PBE+D4 run on cubic lanthanum aluminate, uniaxially strained by +2% along [110], zero transverse strain finished: hole mass (harmonic mean over directions) = 0.871 m_e
MACE-MPA-0 (machine-learned potential) run on CuMnP (P4/nmm), +2.4% uniaxial strain along [100] finished: volume = 11.7 Å³/atom
MS2 run on PbGe (F-43m) finished: volume = 31.1 Å³/atom
r²SCAN run on rock-salt indium antimonide (Fm-3m), under biaxial strain of +0.5% in the (001) plane finished: density of states within about 0.2 eV of the Fermi level = 0.612 states/eV per atom, mean Fermi velocity = 9.788 10⁵ m/s, energy relative to the unstrained cell = 0.567 meV/atom, mean in-plane stress, positive in tension = 0.602 GPa
r²SCAN run on molybdenum diarsenide (C2/m), applied [001]–[010] shear of +1.8% finished: mean distance to the nearest neighbour = 2.541 Å, shortest distance from As to its first shell of neighbours = 2.439 Å, longest distance from As to its first shell of neighbours = 2.954 Å
GGA-PBEsol run on CaAl2HfO6 (I-42m) finished: hole mass (harmonic mean over directions) = 1.000 m_e
PET-MAD-S 1.6 (machine-learned potential) run on Mg2Cu5 (I4/mmm), under biaxial strain of +1.5% in the (001) plane finished: energy relative to the unstrained cell = 1.451 meV/atom, mean in-plane stress, positive in tension = 1.176 GPa
HSE06@PBE run on Y3TaO7 (Cmcm), under biaxial strain of +2% in the (001) plane finished: theoretical band gap = 5.42 eV